First-principles data

the reaction SiH2F* → SiHF* + H* on Si-terminated NbSi2(10-12) by rev-vdW-DF2 (remark: not checked against measurements; the surface itself rearranges) -> reaction energy relative to isolated adsorbed species, without coadsorbate interactions -0.44 eV
clean tungsten (110) surface, reaction [C2H3O2]* + Ru(tmm)(CO)3 → [C2H3O2]Ru(tmm)(CO)2* + CO (Ru(tmm)(CO)3 = tricarbonyl(trimethylenemethane)ruthenium) at a full inhibitor layer of acetic acid (bound by AcOH → C2H3O2* + ½ H2; 7.4 per nm²), 1.48 nm² cell by r2SCAN+rVV10 (remark: not checked against measurements) -> reaction energy before product desorption, relative to the separated reactants 0.74 eV, reaction energy including product desorption, relative to the separated reactants 0.87 eV
H-Si(110) surface with each top Si atom singly terminated, etch step (*Si)(*SiH)SiH2 + H(g) → (*Si)SiH3 + *SiH• (H• breaking the Si-Si chain bond; once the site has reacted with 1 H2), 1.25 nm² cell by RPBE//r2SCAN+rVV10 (remark: not checked against measurements; other bonds change too) -> relative energy of the product (separated reactants = 0) -0.76 eV
bare (001) face of TiSi₂ in the C54 structure (Strukturbericht notation), reaction Mo(cht)(CO)3 → C10H7MoO3* + H* (by C-H scission; Mo(cht)(CO)3 = tricarbonyl(cycloheptatriene)molybdenum), 1.57 nm² cell by RPBE//r2SCAN+rVV10 (remark: not checked against measurements; other bonds change too; the slab has a lower form) -> reaction energy before product desorption, relative to the separated reactants 0.51 eV
cyclo[C(O)CH₂CH₂CHCHCH₂CH₂CH](ads) + O(ads) → cyclo[C(O)CH₂CHCHCHCH₂CH₂CH](ads) + OH(ads) on Cu(111) by r2SCAN+rVV10//rev-vdW-DF2 (remark: not checked against measurements) -> reaction energy relative to isolated adsorbed species, without coadsorbate interactions -0.46 eV
MoOCl* decomposition to MoCl* + O* over Mo/N-terminated β-Mo₂N(001) by RPBE//rev-vdW-DF2 (remark: this method puts whole depositions too far uphill) -> reaction energy relative to isolated adsorbed species, without coadsorbate interactions 1.16 eV
fluorinated w-ZnO(101̄0) (11.9 F/nm²), ligand transfer F* + GaCl3 → Cl* + GaFCl2, which hands Cl to a top Zn atom (originally bonded to 4 F and 1 O), 1.34 nm² cell by r2SCAN+rVV10 (remark: not checked against measurements; a surface atom is also pulled from its site; other bonds change too; the product has a lower form; the surface is metastable, as it has a lower form) -> reaction energy at infinite separation of both reactants and products 1.06 eV, energy to desorb the gaseous product 2.58 eV
WO₂F₂* → WO₂F* + F* on the Si-terminated tetragonal WSi₂(112) surface by rev-vdW-DF2 (remark: this method puts whole depositions too far uphill) -> reaction energy relative to isolated adsorbed species, without coadsorbate interactions -0.84 eV
reaction H2* + Br* → HBr* + H* on Al-terminated γ-TiAl(110) by optB88-vdW//rev-vdW-DF2 (remark: not checked against measurements) -> reaction energy relative to isolated adsorbed species, without coadsorbate interactions 0.70 eV
reaction RuO(chd)* → Ru(chd)* + O* on Ru(10-15), chd: 1,3-cyclohexadiene by rev-vdW-DF2 (remark: this method puts whole depositions too far uphill) -> reaction energy relative to isolated adsorbed species, without coadsorbate interactions -0.49 eV
SiHCH₃* ⟶ SiCH₃* + H* dissociation on the mixed Ru/Si-terminated (110) facet of RuSi (CsCl type) by rev-vdW-DF2 (remark: not checked against measurements) -> reaction energy relative to isolated adsorbed species, without coadsorbate interactions 0.04 eV
elementary step C₂H₅* + * → C₂H₄* + H* on θ-CuAl₂(001) with Al termination by rev-vdW-DF2 (remark: not checked against measurements) -> reaction energy relative to isolated adsorbed species, without coadsorbate interactions 0.22 eV
bare Mo(110), reaction InMe3 → InMe2* + Me* (dissociative adsorption), 1.12 nm² cell by r2SCAN+rVV10 (remark: not checked against measurements) -> reaction energy at the most stable site found, from separated reactants to product -3.34 eV
the reaction AlH(CH3)Cl* → AlH(CH3)* + Cl* on Al/Sc-terminated Al3Sc(111) by optB88-vdW//rev-vdW-DF2 (remark: this method puts whole depositions too far uphill) -> reaction energy relative to isolated adsorbed species, without coadsorbate interactions -0.31 eV
surface reaction AlH₃Cl(ads) + CoCl(ads) → AlH₂Cl(ads) + CoHCl(ads) on Al/Co-terminated CoAl(110) by r2SCAN+rVV10//rev-vdW-DF2 (remark: this method puts whole depositions too far uphill; the energy of spin polarization is rev-vdW-DF2's; the program warned about an electronic state; the slab's lower magnetic state isn't used) -> reaction energy relative to isolated adsorbed species, without coadsorbate interactions -0.64 eV
reaction Co(tmeda)* → Co* + tmeda* on Si-terminated CoSi2(111), tmeda: tetramethylethylenediamine by rev-vdW-DF2 (remark: this method puts whole depositions too far uphill) -> reaction energy relative to isolated adsorbed species, without coadsorbate interactions 0.13 eV
loss of one hydrogen atom from CH₃* to give CH₂* + H* on Rh(111) precovered with CH₃ at 7.9 per nm², 1.01 nm² cell by optB88-vdW//rev-vdW-DF2 (remark: not checked against measurements; the layer rearranges into a higher form than its reference, and a lower one may exist; the search may have missed a lower arrangement of the layer) -> reaction energy relative to isolated adsorbed species, without coadsorbate interactions 0.28 eV
Nb(110) whose terrace holds 3.3 Br atoms per nm², etch step *NbBr + *Br → NbBr2(g) (the Nb is an adatom, and takes Br from the terrace), 1.23 nm² cell by r2SCAN+rVV10 (remark: not checked against measurements; the open-shell product is less sure) -> reaction energy with the separated products as the final state 5.38 eV, energy to desorb the gaseous product 5.52 eV
amorphous SiO2 with 4.1 OH per nm², reaction O-H* + SiH3(NSi2H6) → O-SiH3* + disilazane, 1.45 nm² cell by ωB97M-V//r2SCAN+rVV10 (remark: not checked against measurements; one patch of a glass that a learned potential made; the slab has a lower form) -> reaction energy before product desorption, relative to the separated reactants -1.10 eV, reaction energy including product desorption, relative to the separated reactants -0.48 eV, ΔE_des (gaseous product) 0.62 eV
amorphous Si₃N₄ with surface densities of 4.3 NH₂ and 4.3 NH per nm², reaction CHO2* + H* → HCOOH at a full inhibitor layer of HCOOH (bound by HCOOH + NH2* → CHO2* + NH3; 4.3 per nm²), 1.16 nm² cell by r2SCAN+rVV10 (remark: this method missed its lab check on layers' densities and losses; its edge-sharing tetrahedra may be unusually reactive; one patch of a glass that a learned potential made; the slab has a lower form) -> overall reaction energy to the desorbed, non-interacting products 4.85 eV
the reaction Ti(CH3NCH2)(N(CH3)2)Cl2* → Ti(N(CH3)2)Cl2* + CH3NCH2* on Al-terminated Al3Ti(110) by RPBE//rev-vdW-DF2 (remark: this method puts whole depositions too far uphill) -> reaction energy relative to isolated adsorbed species, without coadsorbate interactions 0.10 eV
hydroxylated anatase TiO₂(001) with 4.7 terminal OH/nm², reaction O-H* + O-Ti(OiPr)3* → (O)2Ti(OiPr)2* + iPrOH (later ligand exchange; following O-H* + Ti(OiPr)4 → O-Ti(OiPr)3* + iPrOH; the grafted Ti is bonded to one O and one OH of the surface), 1.28 nm² cell by ωB97M-V//r2SCAN+rVV10 (remark: not checked against measurements) -> energy change of reaction, final state = separated products 1.49 eV, reaction energy to separated products at the most favourable site found 0.59 eV, reaction energy, final state = products on the surface before desorption 0.10 eV, desorption energy of the volatile product 1.39 eV
hydroxylated α-Al₂O₃ substrate, (0001) face, bridging OH site density 15.3 nm⁻², reaction O-AlMe(OiPr)* → O-AlHMe* + Me2C=O (β-hydride elimination; following O-H* + AlMe2(OiPr) → O-AlMe(OiPr)* + CH4; the grafted Al is bonded to one O and one OH of the surface), 1.37 nm² cell by rev-vdW-DF2//r2SCAN+rVV10 (remark: not checked against measurements) -> energy change of reaction, final state = separated products 2.35 eV, reaction energy, final state = products on the surface before desorption 1.75 eV, desorption energy of the volatile product 0.60 eV
clean TiN(100) surface, reaction Mo(NtBu)2(NMe2)2 → Mo(NtBu)2(NMe2)* + NMe2* (Mo(NtBu)2(NMe2)2 = bis(tert-butylimido)bis(dimethylamido)molybdenum) at a full inhibitor layer of acetic acid (bound by AcOH → C2H3O2* + ½ H2; 5.6 per nm²), 1.78 nm² cell by r2SCAN+rVV10 (remark: not checked against measurements; a surface atom is drawn up, over an unknown barrier; the inhibitors move aside, over an unknown barrier) -> reaction energy before product desorption, relative to the separated reactants 2.75 eV
AlH₂(CH₃)(ads) → AlH₂(ads) + CH₃(ads) on mixed-terminated (Al/Ir) IrAl(110) by RPBE//rev-vdW-DF2 (remark: this method puts whole depositions too far uphill; a bond is so stretched that an adsorbate may be little more than its pieces) -> reaction energy relative to isolated adsorbed species, without coadsorbate interactions 0.87 eV
amorphous phase of Zn₂SiO₄, reaction Si-O + H2O → Si-OH + H-O of one molecule with one Si-O bond, at one 1.62 Å bond picked for a low transition state, with the attacked Si bonded to 4 O, and the leaving O to 1 Si and 2 Zn at angles of 95° and 142° to the bond by r2SCAN+rVV10 (remark: this method missed its lab check on reaction energies; a learned potential made the glass; other bonds change too; the search is unsure in glasses with a metal; the attacked bond doesn't fully break; includes a lasting rearrangement of the glass) -> energy of reaction from the separated gas molecule and glass, negative when energetically favored -0.49 eV
amorphous GeS2, reaction Ge-S + HF → Ge-F + H-S of one molecule with one Ge-S bond, at one 2.23 Å bond picked as typical, with the attacked Ge bonded to 4 S, and the leaving S to 2 Ge at an angle of 109° to the bond by r2SCAN on r2SCAN+rVV10 geometries (remark: the same calculation in r2SCAN+rVV10 missed its lab check on reaction energies; a learned potential made the glass) -> energy of reaction from the separated gas molecule and glass, negative when energetically favored 0.33 eV
MoF* + H* → Mo* + HF* on Mo₃Si (110), Si-terminated surface by RPBE//rev-vdW-DF2 (remark: this method puts whole depositions too far uphill) -> reaction energy relative to isolated adsorbed species, without coadsorbate interactions 1.42 eV
amorphous HfO2 with 6.7 OH per nm², reaction [C2H5O]* + HfI4 → I* + [C2H5O]HfI3 at a full inhibitor layer of ethanol (bound by EtOH + OH* → C2H5O* + H2O; 5.9 per nm²), 1.19 nm² cell by r2SCAN+rVV10 (remark: not checked against measurements; in the adsorbed product the ligand only bridges to the surface; one patch of a glass that a learned potential made) -> reaction energy before product desorption, relative to the separated reactants -0.54 eV
surface reaction SiF₂(a) → SiF(a) + F(a) on the Si termination of hexagonal MoSi₂(101̄1) by optB88-vdW//rev-vdW-DF2 (remark: not checked against measurements) -> reaction energy relative to isolated adsorbed species, without coadsorbate interactions 0.15 eV
conversion of SiH* to H* + Si* on an IrSi(011) slab with Si termination (bulk axes b < a < c) by optB88-vdW//rev-vdW-DF2 (remark: not checked against measurements) -> reaction energy relative to isolated adsorbed species, without coadsorbate interactions -0.06 eV
SiIN(CH₃)₂* → N(CH₃)₂* + SiI* on Si-terminated TaSi₂(101̄2) by rev-vdW-DF2 (remark: not checked against measurements) -> reaction energy relative to isolated adsorbed species, without coadsorbate interactions -0.22 eV